Calculated properties

We ran r2SCAN with HSE06 band edges on the ZnO(0001)/Fe interface (remark: this method failed its lab check) and found that its electron barrier height is 0.10 eV and its hole barrier height is 2.40 eV.